Relaxed structures from a DFT study of Cr on Si's site at the 30° Shockley partial in Si (Fd-3m)

They can include metastable forms and reference structures, such as a clean host or a free molecule. Learned potentials proposed many of the starting structures, and made any amorphous part.

The defect in the dipole's cell (CrSi575, net moment 2 μB), relaxed in r2SCAN:
576
Lattice="20.5541 -18.8822 0.9265 19.5229 18.8822 -0.7957 0 0 15.3992" pbc="T T T"
Si 11.991 9.03 -0.324
Si 27.569 9.821 -0.262
Si 16.501 5.889 -0.154
Si 25.386 6.667 -0.172
Si 25.364 9.017 -0.183
Si 14.226 9.824 -0.216
Si 14.246 12.199 -0.204
Si 16.552 3.533 -0.086
Si 23.232 3.528 -0.07
Si 23.176 5.88 -0.124
Si 18.726 6.668 -0.125
Si 18.706 9.026 -0.143
Si 20.93 9.806 -0.136
Si 20.937 12.163 -0.109
Si 23.157 12.947 -0.133
Si 16.491 12.964 -0.129
Si 16.54 15.325 -0.059
Si 23.19 15.304 -0.068
Si 21.023 2.74 -0.046
Si 18.789 16.11 -0.027
Si 12.381 -0.411 0.14
Si 18.919 -0.397 0.081
Si 14.553 0.389 0.067
Si 21.125 0.386 0.061
Si 12.421 -2.779 0.266
Si 25.756 -2.748 0.252
Si 28.085 -6.661 0.4
Si 10.287 -6.035 0.437
Si 10.283 -3.727 0.437
Si 30.323 -3.441 0.438
Si 30.32 -5.834 0.499
Si 8.048 -6.729 0.556
Si 5.875 -2.776 0.67
Si 32.591 -2.697 0.819
Si 5.952 -0.395 0.848
Si 3.787 0.408 0.939
Si 39.542 -0.404 1.058
Si 37.35 0.407 1.109
Si 4.064 2.763 1.162
Si 6.332 3.529 1.242
Si 32.813 -0.364 1.327
Si 6.377 5.893 1.318
Si 33.108 3.647 1.475
Si 33.129 5.977 1.502
Si 8.626 6.647 1.516
Si 28.705 6.711 1.614
Si 28.689 9.051 1.635
Si 10.874 9.841 1.574
Si 9.186 -0.625 1.716
Si 10.951 2.693 1.679
Si 30.907 2.883 1.67
Si 13.137 5.88 1.677
Si 26.509 5.892 1.741
Si 15.353 9.038 1.724
Si 13.175 3.516 1.76
Si 26.556 3.538 1.792
Si 19.845 5.881 1.809
Si 15.366 6.673 1.752
Si 22.063 6.662 1.801
Si 22.039 9.015 1.786
Si 17.587 9.814 1.776
Si 24.255 9.797 1.751
Si 24.253 12.146 1.774
Si 17.6 12.175 1.801
Si 19.832 12.955 1.823
Si 24.486 0.389 1.941
Si 17.683 2.744 1.861
Si 24.356 2.742 1.855
Si 19.901 3.526 1.868
Si 19.878 15.312 1.892
Si 22.107 16.106 1.879
Si 15.599 -0.399 2.041
Si 22.279 -0.4 1.978
Si 28.833 -0.375 1.954
Si 11.247 0.367 2.037
Si 17.806 0.391 2.003
Si 17.966 -16.11 2.105
Si 20.193 -15.318 2.081
Si 20.178 -3.533 2.113
Si 15.725 -2.753 2.128
Si 22.395 -2.752 2.118
Si 20.24 -12.96 2.153
Si 22.47 -12.178 2.168
Si 15.824 -12.147 2.213
Si 15.823 -9.8 2.235
Si 22.486 -9.818 2.197
Si 18.039 -9.021 2.195
Si 24.719 -9.04 2.243
Si 18.015 -6.669 2.181
Si 24.707 -6.678 2.221
Si 13.569 -5.905 2.244
Si 20.232 -5.887 2.17
Si 13.526 -3.552 2.193
Si 26.901 -3.526 2.217
Si 26.938 -5.89 2.298
Si 9.168 -2.884 2.328
Si 29.125 -2.704 2.298
Si 30.888 0.625 2.292
Si 29.2 -9.853 2.399
Si 11.387 -9.063 2.354
Si 11.374 -6.726 2.374
Si 31.448 -6.658 2.456
Si 6.942 -5.96 2.501
Si 6.96 -3.62 2.545
Si 33.695 -5.898 2.649
Si 33.739 -3.533 2.723
Si 7.257 0.364 2.696
Si 36.007 -2.768 2.809
Si 2.713 -0.407 2.854
Si 0.521 0.4 2.906
Si 36.287 -0.414 3.031
Si 7.478 2.704 3.15
Si 34.127 0.39 3.16
Si 34.2 2.771 3.33
Si 32.023 6.733 3.444
Si 9.748 3.432 3.535
Si 9.753 5.823 3.475
Si 11.992 9.029 3.526
Si 29.793 3.72 3.562
Si 29.787 6.028 3.556
Si 11.988 6.648 3.574
Si 14.23 9.814 3.641
Si 27.584 9.805 3.589
Si 14.32 2.736 3.726
Si 27.656 2.769 3.724
Si 16.496 5.884 3.693
Si 23.186 5.88 3.724
Si 18.722 6.667 3.724
Si 25.397 6.67 3.675
Si 18.705 9.025 3.704
Si 25.369 9.02 3.666
Si 20.93 9.807 3.712
Si 14.251 12.183 3.66
Si 20.942 12.165 3.737
Si 23.166 12.949 3.714
Si 16.493 12.955 3.732
Si 21.031 2.742 3.802
Si 16.546 3.526 3.764
Si 23.241 3.526 3.779
Si 16.544 15.315 3.808
Si 23.211 15.307 3.775
Si 18.785 16.106 3.834
Si 18.961 -0.394 3.92
Si 25.527 -0.399 3.918
Si 14.441 0.386 3.948
Si 21.166 0.39 3.901
Si 27.698 0.401 3.851
Si 21.276 -16.115 3.998
Si 23.518 -15.323 4.021
Si 19.056 -2.748 4.027
Si 12.227 -0.429 4.047
Si 16.884 -15.308 4.053
Si 16.918 -12.952 4.117
Si 23.575 -12.963 4.096
Si 19.138 -12.169 4.088
Si 19.145 -9.813 4.116
Si 21.369 -9.032 4.119
Si 21.349 -6.676 4.103
Si 16.902 -5.888 4.107
Si 23.574 -5.898 4.13
Si 16.848 -3.537 4.053
Si 23.524 -3.541 4.065
Si 12.414 -2.775 4.123
Si 25.744 -2.747 4.104
Si 25.818 -12.189 4.16
Si 25.842 -9.821 4.181
Si 14.713 -9.023 4.17
Si 14.692 -6.675 4.159
Si 28.09 -6.662 4.248
Si 12.506 -9.822 4.256
Si 28.083 -9.042 4.296
Si 10.243 -5.914 4.295
Si 30.328 -5.842 4.344
Si 10.223 -3.554 4.301
Si 30.341 -3.453 4.283
Si 8.045 -6.729 4.409
Si 5.915 -2.795 4.512
Si 32.625 -2.732 4.649
Si 6.132 -0.433 4.633
Si 3.924 0.39 4.74
Si 30.935 0.615 4.74
Si 32.984 -0.406 5.041
Si 39.493 -0.408 4.952
Si 37.302 0.398 5.016
Si 4.084 2.753 5.001
Si 6.346 3.517 5.075
Si 6.385 5.886 5.159
Si 33.134 3.616 5.275
Si 33.14 5.954 5.337
Si 30.934 2.866 5.393
Si 8.63 6.643 5.361
Si 10.873 9.839 5.424
Si 10.923 2.679 5.543
Si 13.127 5.867 5.529
Si 28.699 6.719 5.521
Si 28.688 9.056 5.513
Si 13.159 3.5 5.614
Si 26.547 3.544 5.65
Si 26.502 5.897 5.602
Si 15.363 6.656 5.603
Si 22.065 6.662 5.648
Si 15.357 9.018 5.573
Si 22.037 9.015 5.635
Si 17.589 9.804 5.627
Si 24.253 9.794 5.601
Si 24.248 12.143 5.628
Si 28.987 -0.358 5.705
Si 17.687 2.747 5.708
Si 24.349 2.744 5.716
Si 19.904 3.528 5.716
Si 19.847 5.883 5.657
Si 17.61 12.164 5.651
Si 19.84 12.95 5.671
Si 19.892 15.308 5.738
Si 22.121 16.105 5.721
Si 15.635 -0.399 5.847
Si 17.832 0.395 5.825
Si 24.451 0.39 5.842
Si 20.183 -15.318 5.938
Si 22.253 -0.401 5.859
Si 17.955 -16.115 5.96
Si 20.236 -12.96 6.006
Si 22.465 -12.174 6.021
Si 22.486 -9.815 6.047
Si 18.038 -9.023 6.046
Si 18.012 -6.671 6.034
Si 20.229 -5.89 6.022
Si 13.533 -3.554 6.042
Si 20.173 -3.535 5.964
Si 15.73 -2.752 5.97
Si 22.389 -2.754 5.97
Si 11.089 0.347 5.987
Si 15.826 -12.151 6.056
Si 15.822 -9.803 6.084
Si 24.719 -9.035 6.094
Si 24.712 -6.672 6.069
Si 13.574 -5.905 6.088
Si 26.947 -5.881 6.143
Si 26.915 -3.514 6.061
Si 29.15 -2.693 6.131
Si 29.2 -9.856 6.247
Si 11.385 -9.061 6.184
Si 11.377 -6.726 6.177
Si 31.443 -6.661 6.309
Si 9.141 -2.874 6.306
Si 6.936 -5.964 6.356
Si 6.941 -3.625 6.425
Si 33.689 -5.903 6.506
Si 33.73 -3.535 6.589
Si 7.089 0.391 6.649
Si 35.991 -2.765 6.668
Si 2.782 -0.408 6.652
Si 0.591 0.397 6.715
Si 36.155 -0.401 6.926
Si 9.14 -0.622 6.96
Si 33.95 0.418 7.042
Si 7.447 2.721 7.02
Si 34.16 2.78 7.184
Si 9.745 5.826 7.328
Si 32.031 6.718 7.283
Si 9.732 3.439 7.391
Si 29.86 3.535 7.405
Si 29.835 5.898 7.4
Si 11.983 6.645 7.425
Si 11.991 9.023 7.374
Si 27.569 9.819 7.443
Si 16.501 5.89 7.546
Si 25.386 6.668 7.531
Si 25.363 9.017 7.518
Si 14.234 9.797 7.485
Si 14.262 12.16 7.496
Si 14.333 2.737 7.573
Si 27.667 2.761 7.568
Si 16.553 3.533 7.614
Si 23.232 3.528 7.633
Si 23.175 5.881 7.578
Si 18.727 6.668 7.576
Si 18.706 9.025 7.559
Si 20.931 9.805 7.565
Si 20.937 12.162 7.592
Si 23.158 12.947 7.568
Si 16.499 12.951 7.575
Si 16.554 15.311 7.65
Si 23.191 15.303 7.633
Si 25.648 -0.397 7.74
Si 27.865 0.416 7.654
Si 21.023 2.741 7.655
Si 18.799 16.104 7.677
Si 21.291 -16.117 7.839
Si 12.38 -0.41 7.84
Si 18.919 -0.396 7.783
Si 14.553 0.39 7.767
Si 21.125 0.387 7.765
Si 16.861 -15.318 7.905
Si 23.53 -15.325 7.861
Si 23.581 -12.966 7.939
Si 19.131 -12.174 7.939
Si 16.84 -3.535 7.905
Si 23.527 -3.537 7.91
Si 19.049 -2.749 7.879
Si 25.751 -2.749 7.947
Si 16.909 -12.96 7.968
Si 25.823 -12.196 8.004
Si 19.144 -9.816 7.966
Si 25.843 -9.827 8.028
Si 14.707 -9.03 8.019
Si 21.368 -9.033 7.969
Si 14.681 -6.681 8.011
Si 21.352 -6.675 7.951
Si 16.892 -5.889 7.958
Si 23.577 -5.895 7.977
Si 12.421 -2.777 7.966
Si 12.493 -9.817 8.101
Si 28.081 -9.045 8.144
Si 28.084 -6.665 8.097
Si 10.286 -6.032 8.139
Si 10.282 -3.725 8.137
Si 30.323 -3.449 8.134
Si 30.319 -5.841 8.194
Si 8.048 -6.73 8.259
Si 5.875 -2.776 8.37
Si 32.596 -2.722 8.51
Si 5.951 -0.394 8.548
Si 3.786 0.407 8.639
Si 39.562 -0.411 8.758
Si 37.376 0.396 8.804
Si 4.063 2.761 8.862
Si 6.331 3.526 8.942
Si 32.835 -0.387 8.971
Si 6.375 5.891 9.017
Si 33.117 3.608 9.153
Si 33.134 5.948 9.189
Si 8.624 6.642 9.214
Si 28.709 6.705 9.325
Si 28.691 9.046 9.34
Si 10.872 9.832 9.27
Si 9.185 -0.624 9.416
Si 10.95 2.694 9.379
Si 30.918 2.847 9.376
Si 13.136 5.88 9.377
Si 26.51 5.892 9.444
Si 15.355 9.033 9.432
Si 13.174 3.517 9.46
Si 26.558 3.539 9.5
Si 19.844 5.881 9.51
Si 15.367 6.67 9.456
Si 22.062 6.663 9.502
Si 22.038 9.016 9.487
Si 17.588 9.812 9.48
Si 24.254 9.797 9.452
Si 24.253 12.146 9.475
Si 17.603 12.172 9.507
Si 19.834 12.953 9.526
Si 24.493 0.389 9.649
Si 17.682 2.745 9.562
Si 24.358 2.742 9.558
Si 19.9 3.526 9.569
Si 19.883 15.311 9.597
Si 22.109 16.106 9.581
Si 15.599 -0.399 9.741
Si 22.283 -0.4 9.681
Si 28.861 -0.377 9.665
Si 11.246 0.368 9.736
Si 17.805 0.392 9.704
Si 17.968 -16.118 9.798
Si 20.191 -15.32 9.778
Si 20.178 -3.534 9.812
Si 15.725 -2.753 9.828
Si 22.396 -2.753 9.817
Si 20.239 -12.963 9.851
Si 15.822 -12.155 9.908
Si 22.468 -12.181 9.867
Si 15.821 -9.806 9.932
Si 22.483 -9.821 9.895
Si 18.037 -9.024 9.893
Si 24.715 -9.045 9.941
Si 18.015 -6.671 9.88
Si 24.701 -6.683 9.918
Si 13.569 -5.904 9.944
Si 20.232 -5.889 9.869
Si 13.526 -3.551 9.893
Si 26.887 -3.536 9.909
Si 26.931 -5.9 9.993
Si 9.168 -2.883 10.029
Si 29.105 -2.717 9.983
Si 30.937 0.587 10.018
Si 29.196 -9.859 10.097
Si 11.387 -9.064 10.054
Si 11.374 -6.726 10.073
Si 31.443 -6.669 10.151
Si 6.941 -5.958 10.202
Si 6.959 -3.619 10.246
Si 33.701 -5.933 10.333
Si 33.742 -3.576 10.4
Si 7.255 0.364 10.396
Si 36.003 -2.77 10.504
Si 2.715 -0.407 10.558
Si 0.523 0.398 10.61
Si 36.298 -0.414 10.721
Si 34.146 0.403 10.782
Si 7.477 2.705 10.85
Si 34.208 2.771 11.025
Si 32.03 6.718 11.133
Si 9.748 3.432 11.235
Si 9.752 5.824 11.175
Si 11.99 9.031 11.227
Si 29.816 3.686 11.274
Si 29.799 6.002 11.26
Si 11.987 6.649 11.275
Si 14.227 9.819 11.346
Si 27.583 9.807 11.289
Si 14.319 2.737 11.427
Si 27.667 2.764 11.426
Si 16.495 5.885 11.397
Si 23.186 5.88 11.425
Si 18.722 6.666 11.426
Si 25.397 6.67 11.376
Si 18.705 9.024 11.407
Si 25.37 9.021 11.367
Si 20.93 9.807 11.414
Si 14.247 12.192 11.362
Si 20.943 12.164 11.439
Si 23.166 12.949 11.415
Si 16.489 12.963 11.433
Si 21.031 2.742 11.502
Si 16.545 3.527 11.466
Si 23.241 3.526 11.479
Si 16.537 15.325 11.507
Si 23.212 15.307 11.477
Si 18.781 16.11 11.534
Si 18.96 -0.395 11.619
Si 25.55 -0.4 11.62
Si 14.44 0.387 11.648
Si 21.166 0.389 11.601
Si 27.73 0.4 11.56
Si 21.274 -16.117 11.697
Si 16.889 -15.309 11.746
Si 23.516 -15.326 11.721
Si 19.057 -2.749 11.727
Si 12.227 -0.428 11.746
Si 16.92 -12.953 11.814
Si 23.571 -12.968 11.795
Si 19.139 -12.169 11.785
Si 19.145 -9.813 11.815
Si 21.369 -9.032 11.817
Si 21.349 -6.675 11.802
Si 16.902 -5.89 11.805
Si 23.575 -5.898 11.829
Si 16.849 -3.538 11.752
Si 23.525 -3.541 11.764
Si 12.414 -2.774 11.823
Si 25.746 -2.749 11.804
Si 25.813 -12.197 11.859
Si 12.508 -9.833 11.949
Si 25.832 -9.833 11.88
Si 14.713 -9.027 11.867
Si 14.692 -6.678 11.857
Si 28.064 -6.691 11.945
Si 28.07 -9.062 11.995
Si 10.244 -5.914 11.995
Si 30.295 -5.89 12.038
Si 10.224 -3.554 12
Si 30.264 -3.52 11.963
Si 8.046 -6.728 12.109
Si 5.916 -2.794 12.213
Si 32.51 -2.825 12.249
Si 6.131 -0.432 12.335
Si 3.924 0.39 12.443
Si 31.087 0.517 12.494
Si 39.487 -0.404 12.656
Si 37.295 0.407 12.714
Si 4.083 2.754 12.702
Cr 33.216 -0.567 12.796
Si 6.346 3.518 12.776
Si 6.384 5.886 12.859
Si 33.14 3.616 12.977
Si 33.143 5.953 13.032
Si 30.96 2.802 13.095
Si 8.631 6.644 13.062
Si 10.873 9.843 13.125
Si 10.923 2.68 13.244
Si 13.127 5.87 13.23
Si 28.703 6.714 13.214
Si 28.69 9.053 13.209
Si 13.159 3.501 13.314
Si 26.551 3.541 13.347
Si 26.505 5.894 13.3
Si 15.361 6.663 13.306
Si 22.064 6.662 13.347
Si 15.353 9.027 13.279
Si 22.038 9.015 13.335
Si 17.587 9.808 13.328
Si 24.254 9.795 13.301
Si 24.249 12.144 13.328
Si 29.036 -0.356 13.404
Si 17.687 2.746 13.408
Si 24.352 2.742 13.414
Si 19.903 3.527 13.415
Si 19.847 5.882 13.356
Si 17.606 12.169 13.351
Si 19.837 12.953 13.371
Si 19.888 15.311 13.437
Si 22.118 16.107 13.421
Si 15.634 -0.4 13.546
Si 17.831 0.393 13.524
Si 24.456 0.388 13.535
Si 20.183 -15.315 13.637
Si 22.256 -0.402 13.556
Si 17.954 -16.107 13.659
Si 20.236 -12.957 13.705
Si 22.465 -12.173 13.72
Si 22.485 -9.814 13.747
Si 18.039 -9.022 13.745
Si 18.014 -6.67 13.733
Si 20.231 -5.889 13.721
Si 13.533 -3.555 13.741
Si 20.176 -3.535 13.664
Si 15.731 -2.753 13.669
Si 22.392 -2.754 13.67
Si 11.09 0.348 13.687
Si 15.829 -12.149 13.753
Si 15.824 -9.802 13.782
Si 24.718 -9.037 13.794
Si 24.71 -6.673 13.77
Si 13.575 -5.907 13.786
Si 26.944 -5.886 13.843
Si 26.912 -3.517 13.763
Si 29.145 -2.696 13.83
Si 29.199 -9.855 13.948
Si 11.388 -9.067 13.878
Si 11.378 -6.73 13.874
Si 31.435 -6.654 14.008
Si 9.142 -2.874 14.006
Si 6.936 -5.962 14.055
Si 6.942 -3.624 14.124
Si 33.673 -5.863 14.192
Si 33.689 -3.466 14.255
Si 7.091 0.392 14.35
Si 35.97 -2.738 14.355
Si 2.777 -0.406 14.354
Si 0.585 0.4 14.418
Si 36.111 -0.369 14.612
Si 9.142 -0.622 14.66
Si 7.448 2.722 14.72
Si 33.926 0.542 14.858
Si 34.173 2.862 14.92
Si 9.746 5.829 15.029
Si 32.031 6.72 14.98
Si 9.733 3.441 15.091
Si 29.866 3.53 15.083
Si 29.837 5.895 15.092
Si 11.984 6.65 15.125
Si 27.867 0.409 15.334
Si 14.333 2.737 15.272
Si 27.673 2.757 15.263
Si 25.648 -0.398 15.434
Si 21.289 -16.114 15.54
Si 16.881 -15.289 15.61
Si 23.53 -15.324 15.561
Si 23.581 -12.964 15.639
Si 19.139 -12.162 15.639
Si 16.84 -3.536 15.604
Si 23.531 -3.535 15.613
Si 19.049 -2.75 15.578
Si 16.917 -12.938 15.669
Si 25.823 -12.194 15.704
Si 19.148 -9.807 15.666
Si 25.844 -9.825 15.728
Si 14.707 -9.031 15.718
Si 21.372 -9.028 15.669
Si 14.682 -6.681 15.71
Si 21.354 -6.671 15.652
Si 16.893 -5.89 15.657
Si 23.58 -5.892 15.679
Si 12.493 -9.817 15.8
Si 28.082 -9.042 15.846
